r²SCAN+rVV10 predicts that AlNb4Te4Se4 (F-43m) has a ΔH_f of -0.81 eV/atom.

r²SCAN predicts that CaY6S8 (Fm-3m) has an average QTAIM charge of Ca of 1.45 e, an average QTAIM charge of Y of 1.84 e and an average QTAIM charge of S of -1.56 e.

r²SCAN gives Zr2TiNbN (P4/mmm) a modulus of rigidity of 86.4 GPa, a Young's modulus of 220 GPa, a negative ratio of transverse to axial strain of 0.28, a theoretical density of 6.63 g/cm³, a bulk modulus B of 163 GPa and a universal anisotropic index of 0.03.

r²SCAN+rVV10 gives SrScAs (P4/nmm) an electronic density of states at the Fermi level N(E_F) of 0.56 per eV per atom.

r²SCAN+rVV10 gives Li2YCl5 (Cmcm) a 4d orbital population per Y atom (occupied states) of 1.6, a 3p orbital population per Cl atom (occupied states) of 5.6 and a normalized first moment of the occupied Cl 3p projected density of states about the VBM of -1.53 eV.

r²SCAN gives HfTi2Ni2Pd2As4 (Pm) an average atomic basin volume of hafnium from Bader analysis of 13.3 Å³, an average atomic basin volume of titanium from Bader analysis of 10.3 Å³, an average atomic basin volume of nickel from Bader analysis of 12.6 Å³, an average atomic basin volume of palladium from Bader analysis of 18.3 Å³ and an average atomic basin volume of arsenic from Bader analysis of 20.2 Å³.

r²SCAN predicts that Y2Pd (Pnma) has a modulus of rigidity of 20.4 GPa, a Young's modulus of 55.2 GPa, a negative ratio of transverse to axial strain of 0.36, a theoretical density of 6.16 g/cm³, a bulk modulus B of 63.6 GPa and a universal anisotropic index of 0.32.

r²SCAN predicts that Hf10MnSb5 (I422) has a distance between nearest hafnium atoms of 2.78 Å, a shortest Mn–Sb bond length of 2.78 Å, a shortest Hf–Mn bond length of 2.87 Å and a shortest Hf–Sb bond length of 2.91 Å.

r²SCAN predicts that V5Mn (C2/m) has a resistivity × MFP, worst axis of 11.9 ×10⁻¹⁶ Ω m².

r²SCAN gives MgAuZn (P-62m) an incompressibility of 90 GPa.

r²SCAN gives Y2InGe2 (Cmmm) a distance between nearest germanium atoms of 2.53 Å, a shortest In–Ge bond length of 2.86 Å and a shortest Y–Ge bond length of 2.95 Å.

r²SCAN predicts that Sc2Rh4Ir2B (I4/mmm) has a density of states at the Fermi level with spin-orbit coupling of 0.50 per eV per atom and a spin-orbit-corrected cohesive energy E_coh of 6.15 eV/atom.